First-principles data

DFT-r2SCAN run on ScNi2AsO6 (R3), neutral nickel vacancy (site 1 of 2), 40-atom cell finished: total magnetic moment per cell = 4 Bohr magnetons, largest single-site spin moment (m_max) = 1.647 Bohr magnetons
DFT (LDA) run on NaNbS6 (Cc) finished: calculated width of the largest electronic gap close to EF = 1.631 eV, calculated gap between the highest occupied and lowest unoccupied levels = 1.631 eV
PET-OMat-S (machine-learned potential) run on Ca3Ru4Ge4 (I-43m), germanium-site gallium, 1 in 12 finished: substitution energy = 0.59 eV
DFT-HSE06 run on Zr3O (R-3c), zirconium-site lead, 1 in 24 finished: average DOS within approximately ±0.4 eV of the Fermi level = 0.388 states/eV per atom
PET-MAD-S 1.6+D3(BJ) (machine-learned potential) run on Zr4N4At3I (Fmm2) finished: B0 = 39 GPa
DFT-r2SCAN run on ScMnAsO (P4/nmm), neutral oxygen vacancy, 32-atom cell finished: average displacement of first-nearest-neighbor atoms away from the defect site = 0.153 Å, max. displacement of host atoms = 0.154 Å
r²SCAN+rVV10 run on (110)-oriented thortveitite-type Mn2As2O7 surface, 5.2 Å film (remark: not the ground state) finished: surface energy γ = 0.76 J/m2
DFT-r2SCAN run on Rb8Na4Bi3As (Imm2) finished: hole effective mass mh* harmonically averaged over directions = 0.625 m₀, Voigt–Reuss–Hill shear modulus = 7.79 GPa, Young's modulus E in the Hill approximation = 19.45 GPa, maximum phonon frequency at Γ (simulation cell) = 149.0 cm⁻¹, ΔH_mix relative to Rb2NaBi (P63/mmc) and Rb2NaAs (P63/mmc) = 7.304 meV atom⁻¹, Poisson's ratio νH in the Hill approximation = 0.248
DFT-r2SCAN run on Sr6PdNi (P-31c), palladium-site lithium, 1 in 4 (remark: doubtful: the moment doesn't fit the electron count, so bands are partly filled on this k-mesh) finished: calculated gap between the highest occupied and lowest unoccupied levels = 0.000 eV
DFT-r2SCAN run on Ga6P4AsSb (Pm), Te substituting for As, 1 in 4 (remark: doubtful) finished: substitution energy = 1.32 eV
r²SCAN+D3(BJ) run on Hf3TiBr10I2 (Cm) (remark: doubtful) finished: ΔH_mix relative to Ti2Br5I (Amm2) and Hf2Br5I (Amm2) = -36.06 meV atom⁻¹
r²SCAN+SOC run on Ba9In4N (P-1), neutral barium vacancy (3-fold site), 28-atom cell finished: average DOS within approximately ±0.4 eV of the Fermi level = 1.000 states/eV per atom